{"formula": "MgLaPd2Zn", "sg": "I-4m2", "xc": "rev-vdW-DF2", "average DOS within approximately ±0.4 eV of the Fermi level [states/eV per atom]": 0.487}
{"formula": "Ba2CuZnO4", "sg": "P4/mmm", "case": "neutral hydrogen interstitial defect (H_i), 32-atom cell", "xc": "r2SCAN", "average DOS within approximately ±0.4 eV of the Fermi level [states/eV per atom]": 0.133}
{"formula": "HfPtNi4", "sg": "F-43m", "case": "copper dopant on a platinum site (Cu_Pt), 1 in 4", "xc": "BEEF-vdW", "average DOS within approximately ±0.4 eV of the Fermi level [states/eV per atom]": 1.126}
{"formula": "RuPdO4", "case": "(010) film, about 10 Å thick ({110} on the underlying tetragonal axes), with N for the outermost O", "xc": "r2SCAN", "average DOS within approximately ±0.2 eV of the Fermi level [states/eV per atom]": 0.422}
{"formula": "Pb2SeTe", "sg": "Pmn21", "case": "(100) surface, 9.1 Å film", "xc": "TM", "ionization energy [eV]": 4.62}
{"formula": "KSnFI2", "sg": "P21/m", "case": "Te substituting for I (5-fold site), 1 in 12", "xc": "rVV10", "energy of substitution [eV]": 2.07}
{"formula": "(0001)-oriented Pd3Cu surface", "sg": "P6_3/mmc", "case": "4.4 Å film", "xc": "PBEsol", "remark": "doubtful", "average DOS within approximately ±0.2 eV of the Fermi level [states/eV per atom]": 1.391}
{"formula": "CuAg3Al3", "sg": "R3", "xc": "PET-MAD-S 1.6 (machine-learned potential)", "GH [GPa]": 26.68, "Young's modulus (Voigt–Reuss–Hill average) [GPa]": 72.92, "C11 [GPa]": 127.3, "C12 [GPa]": 72.04, "C13 [GPa]": 74.70, "C33 [GPa]": 123.6}
{"formula": "TaSi4C5", "sg": "P3m1", "case": "gallium dopant on a tantalum site (Ga_Ta), 1 in 4", "xc": "PBEsol", "energy of substitution [eV]": -0.14}
{"formula": "Rh3Pd", "sg": "I4/mmm", "xc": "r2SCAN", "average DOS within approximately ±0.2 eV of the Fermi level [states/eV per atom]": 1.487, "mean Fermi speed [10⁵ m/s]": 3.514}
{"formula": "Ni2TeSe3", "sg": "R-3m", "case": "2D slab, 1 layer", "xc": "rVV10", "calculated band gap [eV]": 0.00}
{"formula": "MnZnSnSe4", "sg": "Imma", "case": "neutral selenium interstitial (Se_i), 28-atom cell", "xc": "HSE06", "average DOS within approximately ±0.4 eV of the Fermi level [states/eV per atom]": 0.108, "spin polarisation in the vicinity of the Fermi level [%]": 41.36, "total magnetic moment per cell [Bohr magnetons]": 19.54, "maximum spin magnetic moment on a single atom [Bohr magnetons]": 4.526}
{"formula": "(001)-oriented LaRhGe2 surface", "sg": "Cmcm", "case": "6.5 Å film", "xc": "r2SCAN", "calculated band gap [eV]": 0.00}
{"formula": "RbScIn2Cl6", "sg": "R3", "case": "platinum dopant on an indium site (Pt_In) (site 2 of 2), 1 in 6", "xc": "PBEsol", "calculated largest Eg near the Fermi energy [eV]": 1.557, "calculated energy of the lowest unoccupied state relative to the highest occupied state [eV]": 0.000}
{"formula": "LaCo4Al", "sg": "P-6m2", "case": "germanium dopant on an aluminum site (Ge_Al), 1 in 6", "xc": "r²SCAN+rVV10", "average DOS within approximately ±0.4 eV of the Fermi level [states/eV per atom]": 0.906, "spin polarisation in the vicinity of the Fermi level [%]": -52.78, "total magnetic moment per cell [Bohr magnetons]": 31.34, "maximum spin magnetic moment on a single atom [Bohr magnetons]": 1.832}
{"formula": "LaRuSn3", "sg": "I4mm", "xc": "PET-OMat-S (machine-learned potential)", "C44 [GPa]": 19.71, "Poisson's ratio (Hill)": 0.350, "polycrystalline longitudinal elastic wave velocity vl [km s⁻¹]": 3.685, "transverse wave speed cT in a polycrystalline solid [km s⁻¹]": 1.769, "elastic-constant Debye temperature TD [K]": 200.6}
{"formula": "TaW3S7Se", "sg": "Cm", "xc": "r2SCAN", "average DOS within approximately ±0.4 eV of the Fermi level [states/eV per atom]": 0.248}
{"formula": "ZrTeS4", "sg": "P2/m", "case": "2D slab, 2 layers", "xc": "r²SCAN+rVV10", "electron affinity [eV]": 4.84}
{"formula": "TlZnCl3", "sg": "C2/m", "case": "neutral Zn vacancy, 30-atom cell, from the pure elements", "xc": "r2SCAN", "remark": "doubtful: it includes the strain energy of another functional's geometry", "E_form [eV]": 5.04}
{"formula": "IrCo2Al4", "sg": "R-3m", "case": "neutral cobalt-on-iridium antisite (Co_Ir), 28-atom cell", "xc": "PBEsol", "average DOS within approximately ±0.4 eV of the Fermi level [states/eV per atom]": 0.628}
{"formula": "(11-20)-oriented Au3Ag3In2 surface", "sg": "P3m1", "case": "7.4 Å film", "xc": "r2SCAN", "average DOS within approximately ±0.2 eV of the Fermi level [states/eV per atom]": 0.294}
{"formula": "In5GaS8", "sg": "I-4", "xc": "MVS", "average DOS within approximately ±0.4 eV of the Fermi level [states/eV per atom]": 0.235}
{"formula": "Cu2ZnI4", "sg": "I-42m", "case": "neutral I vacancy, 35-atom cell", "xc": "PBEsol", "total magnetic moment per cell [Bohr magnetons]": 1, "maximum spin magnetic moment on a single atom [Bohr magnetons]": 0.317}
{"formula": "R-phase BiFeO3", "xc": "r2SCAN", "maximum spin magnetic moment on a single atom [Bohr magnetons]": 3.881, "experiment": "ordered moment 3.75 μB (R3c, for Fe)"}
{"formula": "VRh5", "sg": "Cmmm", "xc": "rev-vdW-DF2", "average DOS within approximately ±0.2 eV of the Fermi level [states/eV per atom]": 0.797}
{"formula": "Nb3Se5", "sg": "P1", "case": "chlorine dopant on a selenium site (Cl_Se) (site 4 of 10), 1 in 30", "xc": "r2SCAN", "energy of substitution [eV]": 0.37}
{"formula": "AuAgSb", "sg": "F-43m", "case": "neutral antimony-on-gold antisite (Sb_Au), 24-atom cell", "xc": "PBEsol", "average DOS within approximately ±0.4 eV of the Fermi level [states/eV per atom]": 0.344}
{"formula": "Pd3AuSb8", "sg": "R-3", "case": "Pb substituting for Sb (next to 1 Au, 2 Pd and 1 Sb), 1 in 16", "xc": "r²SCAN+rVV10+SOC", "average DOS within approximately ±0.4 eV of the Fermi level [states/eV per atom]": 0.331}
{"formula": "Y8NSe3S3", "sg": "R-3m", "xc": "MVS", "average DOS within approximately ±0.4 eV of the Fermi level [states/eV per atom]": 0.334}
{"formula": "PdSn5", "sg": "Fmmm", "xc": "mBEEF", "average DOS within approximately ±0.4 eV of the Fermi level [states/eV per atom]": 0.420}
{"formula": "ZrCo3B2", "sg": "R-3m", "case": "Y substituting for Zr (site 1 of 2), 1 in 6", "xc": "LDA", "average DOS within approximately ±0.4 eV of the Fermi level [states/eV per atom]": 0.608}
{"formula": "Y2CoIn2", "sg": "C2/m", "xc": "PBEsol", "In–neighbour distance averaged over the 3 closest atoms [Å]": 2.813}